At the r2SCAN+rVV10 level, RbCrTi$_3$O$_8$ (Cm, monoclinic) shows a largest atomic moment of 2.34 μB, a magnetisation of 0.00 T and a lead of parallel spins over the best other order of -2 meV per magnetic atom.
According to r2SCAN meta-GGA, CuNiO$_2$ (C2/m, monoclinic) has a largest atomic moment of 1.55 μB and a magnetisation of 0.00 T.
At the r2SCAN meta-GGA level, Cs$_2$LiAlF$_6$ (P$\bar{3}$m1, trigonal) shows a theoretical band gap of 8.15 eV.
At the r2SCAN+rVV10 level, BaAu$_2$Se$_2$ (Fmmm, orthorhombic) shows a density of 8.78 g/cm³ and a cohesive energy of 4.00 eV/atom.
At the HSE06 hybrid DFT level, MgBeSi2N4 (Pc) shows a theoretical least direct gap of 6.62 eV.
At the PBE+U level, Co$_3$OF$_5$ (P1, triclinic) shows a formation energy of -2.04 eV per atom.
According to DFT (PBEsol), Ac3HfAs5 (P63/mcm) has a volume of 25.0 Å³ per atom.
At the PET-MAD level, AlPO$_4$ (I$\bar{4}$, tetragonal) (temperature: 1200) shows a mean linear thermal expansion from 300 K to 1200 K in dynamics under a universal potential of 3.1 10⁻⁶/K.
At the r2SCAN meta-GGA level, Ca$_2$Bi$_2$Se$_2$S$_3$ (R$\bar{3}$m, rhombohedral) shows a volume of 26.8 Å³ per atom.
At the HSE06 hybrid DFT level, nitronium nitrate (N$_2$O$_5$) shows a theoretical band gap of 3.17 eV.
At the r2SCAN+U level, Li$_5$V$_3$Te$_7$O$_{30}$ (P1, triclinic) shows a density of 4.65 g/cm³ and an energy above competing phases of 25 meV/atom.
At the r2SCAN+rVV10 level, Cs2LiBiF6 (Fm-3m) (no spin) shows a bulk modulus of 42 GPa.
At the r2SCAN+D4 level, C2N2S2 (C2) shows a theoretical band gap of 2.23 eV.
According to DFT (PBE), ZrTiGa (P63/mmc) has a formation energy of -0.38 eV per atom.
According to r2SCAN meta-GGA, KMnF$_4$ (C2/c, monoclinic) has a theoretical band gap of 1.70 eV.
According to r2SCAN meta-GGA, Cr$_2$GaC MAX phase (no spin) has a formation energy of -0.02 eV per atom.
At the r2SCAN meta-GGA level, Na$_2$Mn(SO$_4$)F$_2$ (Cmcm, orthorhombic) shows a density of 3.12 g/cm³, an energy above competing phases of 25 meV/atom and a cohesive energy of 4.37 eV/atom.
According to r2SCAN meta-GGA, CaZnGe (P-6m2) has a formation energy of -0.60 eV per atom.
At the r2SCAN meta-GGA level, TlSr$_2$RuO$_6$ (C2/m, monoclinic) shows a volume of 13.6 Å³ per atom.
At the HSE06 hybrid DFT level, Zn2BeCrN4 (I-4) shows a theoretical least direct gap of 2.53 eV.
According to an optimally tuned hybrid (PBE-based), CdS$_2$O$_7$ (P2$_1$, monoclinic) has a tuned share of exact exchange at short range of 36.0 % and a spread of the Wannier function that it's tuned on of 0.89 Å².
According to r2SCAN meta-GGA, ScCuZnP$_2$ (P$\bar{3}$m1, trigonal) has a formation energy of -0.80 eV per atom.
According to r2SCAN meta-GGA, SrCdBi2 (I4/mmm) has a formation energy of -0.58 eV per atom.
According to r2SCAN meta-GGA, BaPa$_2$O$_6$ (P4/mmm, tetragonal) has a volume of 18.2 Å³ per atom.
According to r2SCAN+U, NaFeO$_2$ (Fd$\bar{3}$m, cubic) has a density of 4.40 g/cm³ and an energy above competing phases of 28 meV/atom. As measured, NaFeO2 (phase not stated) has a density of 4.05 g/cm³.
At the r2SCAN meta-GGA level, Cs2PtO2 (Immm) shows a formation energy of -1.08 eV per atom.
At the DFT (PBE) level, CrMoCl$_6$ (R3, rhombohedral) shows a largest atomic moment of 2.77 μB, a magnetisation of 0.31 T and a lead of parallel spins over the best other order of 0.0 meV per magnetic atom.
At the r2SCAN meta-GGA level, Rb$_2$Pd$_3$Te$_4$ (Fmmm, orthorhombic) shows a density of 5.73 g/cm³, an energy above competing phases of -24 meV/atom and a cohesive energy of 3.27 eV/atom.
According to HSE06 hybrid DFT, Hg$_2$SiTe$_4$ (I$\bar{4}$, tetragonal) has a theoretical band gap of 1.27 eV.
At the DFT (PBE) level, Ba$_2$Cr$_2$V$_3$O$_9$ (P4/mmm, tetragonal) shows a volume of 11.4 Å³ per atom.
At the r2SCAN meta-GGA level, HfZnPN (R-3m) shows a density of 8.07 g/cm³, an energy above competing phases of 40 meV/atom and a cohesive energy of 5.08 eV/atom.
According to r2SCAN meta-GGA, Zr$_2$Ir$_6$B (Fm$\bar{3}$m, cubic) has a shear modulus of 154 GPa and a Young's modulus of 392 GPa.